First-principles data

- Mg8CoNiO10 (P1, triclinic): PBE+U net magnetic moment μ 0.05 Bohr magnetons per atom
- KLaZr2O6 (I-42m), +1.2% biaxial strain in the (001) plane: r2SCAN harmonic mean of the directional hole effective masses 1.374 m_0, strain-induced change in total energy 3.337 meV atom⁻¹, mean in-plane normal stress in the tension-positive convention 3.406 GPa
- GeSiO4 (Pmn2_1, orthorhombic), under +4.5% shear between [001] and [100]: PBE+D3 electron band mass 0.36 m_0
- CoNi (Pm-3m): PBEsol volume 10.5 Å^3/atom
- cubic MgZrF6, pressure: 20 GPa: PBE total (electronic + ionic) dielectric constant 6.9
- Fe3N4 (Fd-3m, cubic), same cell size and shape as Fe3O4: PBEsol net magnetic moment μ 0.13 Bohr magnetons per atom
- CsRbLiInCl6 (F-43m): PET-MAD-S 1.6 (machine-learned potential) (remark: without LO-TO splitting) highest-frequency Γ mode without LO–TO splitting 290 cm-1
- RuNbN2 (P4/mmm), at 3 GPa: PET-MAD-S 1.6 (machine-learned potential) volume 10.2 Å^3/atom
- InGaP2 (P3m1, trigonal): MACE-MPA-0+D3(BJ) (machine-learned potential) wavenumber of the lowest-lying optical phonon at the Brillouin zone centre (negative if imaginary) 67.14 cm-1
- PdCoO2 delafossite, [1-100] axis strained uniaxially by -3%: PBEsol volume 9.9 Å^3/atom
- B20 NiSi, ε = +2% along [001], all other strain components zero: r2SCAN density of states N(E) averaged over approximately E_F ± 0.2 eV 0.316 states/eV per atom
- SnGeSeTe (R3m, rhombohedral), +1% (11-20) biaxial strain: PBE volume 28.6 Å^3/atom
- Pb4C3Ge (P3m1, trigonal): LAK (remark: doubtful: it includes the strain energy of another functional's geometry) formation energy per atom 1.28 eV atom⁻¹
- Cd2Zn3S3Se2 (R3m), -1.5% uniaxial strain along [0001]: r2SCAN calculated minimum direct energy gap 1.818 eV
- W10GeSi5 (Fmm2): PET-MAD-S 1.6 (machine-learned potential) volume 14.4 Å^3/atom
- Mg2C2O3Te3 (C2): PBE wavenumber of the lowest-lying optical phonon at the Brillouin zone centre (negative if imaginary) 11.42 cm-1
- CoPtPdMn (Pmmm, orthorhombic): LDA (remark: not the ground state) density of states N(E) averaged over approximately E_F ± 0.2 eV 1.317 states/eV per atom, average electron speed at the Fermi level 2.619 10⁵ m/s, degree of spin polarisation around E_F -32.25 %, maximum local spin moment 3.399 Bohr magnetons
- NaCsNbSe2 (P3m1): r2SCAN density of states N(E) averaged over approximately E_F ± 0.2 eV 0.516 states/eV per atom
- low quartz (SiO2): BKS (force field) Debye temperature (elastic) 555.5 K; vs experiment: Debye temperature = 602 K (hexagonal, from elastic constants, from elastic data)
- Ni2AlSb (P4mm, tetragonal), +3% (100) biaxial strain: PBE cell length c 5.270 Å, density ρ 7.311 g/cc, average nearest-neighbor distance 2.494 Å, minimum first-shell distance around Al 2.421 Å, longest center-to-vertex distance in the Al coordination polyhedron 3.025 Å, ε_zz (z normal to the (100) plane) -5.102 %
- rock-salt SrS: PBE density ρ 3.565 g/cc, average nearest-neighbor distance 3.032 Å, lattice constant a 6.064 Å, ⟨d⟩ from the Sr site to its 6 NNs 3.032 Å; vs experiment: density = 3.643 g/cm³, a = 6.023 Å (rock-salt)
- Ag5Pd3 (I4/mmm, tetragonal): PET-OMat-S (machine-learned potential) (remark: without LO-TO splitting) highest-frequency Γ mode without LO–TO splitting 182 cm-1
- YSc5N6 (Pmmm): r2SCAN volume 12.0 Å^3/atom
- HfVN2 (P-6m2, hexagonal): PBE (remark: without LO-TO splitting) highest-frequency Γ mode without LO–TO splitting 641 cm-1